Zr solute atom at the [001] symmetric tilt Σ5 (310) grain boundary in face-centred cubic Cu, substituting on the most compressed Cu site, one solute atom per 0.81 nm²; r2SCAN (remark: this method missed its lab check; the solute relaxes over 1 Å off that site); energy of the segregated solute minus that of the solute on a substitutional site in bulk Cu: -0.22 eV